## PbK4O4 (space group P-1, No. 2), at a temperature of 300 K
r2SCAN meta-GGA results
3rd-order/2nd-order force ratio in percent for thermal displacements with classical statistics: 25
percentage contribution of four-phonon processes to the scattering of heat-carrying phonons: 15
percentage of κ_lat carried by phonon coherences: 28